Q: What does DFT (PBE) give for Mg2WGeO6 (R3, #146)?
A: The formation energy per atom is -2.15 eV/atom.

Q: What does DFT (PBE) give for MgCd2HgSe4 (Pmm2, #25)?
A: The formation energy per atom is -0.67 eV/atom.